First-principles data

formula	symmetry	case	theory	near-Fermi-level density of states (DOS, window half-width ≈ 0.4 eV) [states/eV per atom]
W2Nb2S5TeSe2	Pm, #6	applied [010]–[100] shear of +1.12%	PBE	0.339
Ni7PtSi8	Cm, #8	pressure: 5 GPa	PBE	0.287